Computed values

hexagonal Co₆MoW (space group P6̄m2); MACE-MPA-0 (machine-learned potential); G_Hill: 135.3 GPa; Young's modulus E in the Hill approximation: 346.0 GPa; single-crystal elastic constant C11: 459.0 GPa; single-crystal elastic constant C12: 153.7 GPa; single-crystal elastic constant C13: 155.8 GPa; single-crystal elastic constant C33: 497.1 GPa
AgRu3 (space group Pm-3m); PET-OMat-S (machine-learned potential); formation energy: 0.6 eV/atom
Ge5Si3 (space group P3m1), -0.5% uniaxial strain along [11-20]; DFT (PBE); a-axis lattice constant: 3.986 Å; cell length c: 13.08 Å; mass density: 4.140 g/cm³; average nearest-neighbour interatomic distance: 2.420 Å; shortest Si nearest-neighbour distance: 2.358 Å; longest Si bond length in the first coordination shell: 2.449 Å
trigonal ZnMgO₂ (space group P3m1), under biaxial strain of +2% in the (101̄0) plane; WC; conduction-band effective mass: 0.23 m_0
orthorhombic TaScH₂ (space group Pmmm); PET-OMat-S (machine-learned potential); cell volume per atom: 11 Å³/atom
tetragonal Al₂CuNi (space group P4/mmm), under biaxial strain of +0.5% in the (100) plane; MACE-MPA-0 (machine-learned potential) (remark: without LO-TO splitting); highest phonon wavenumber at q = 0 (without LO–TO splitting): 323 cm⁻¹
orthorhombic PdZnO₂ (space group Pmna); DFT (PBE); frequency of the lowest Γ-point optical mode (negative values denote imaginary frequencies): -36.80 cm⁻¹
rhombohedral Zn₅MgO₆ (space group R3), under biaxial strain of -1% in the (0001) plane; MACE-MPA-0 (machine-learned potential); cell volume per atom: 12 Å³/atom